Simulation summary

Task: estimate the HSE06 on r2SCAN geometries result for a Ga atom (with a share of the trapped electrons; neighbours O at 1.83, 1.86 and 1.87 Å; nearest metal In at 2.75 Å; 1.43 Å from the defect) at an O vacancy holding one H (charge -1; as H on metal; the missing O was bonded to 1 In, 1 Ga and 1 Zn; nearest metals Ga at 1.4 Å, In at 1.7 Å, Zn at 2.2 Å, Zn at 3.3 Å and In at 3.5 Å) in InGaZnO4 in the amorphous state (remark: such values missed their lab check; a learned potential made the glass; metals trap two of the electrons, and in HSE06 such forms are almost never as stable as charge +1).
Answer: ⁷¹Ga quadrupolar coupling constant C_Q -12.5 MHz and η_Q 0.43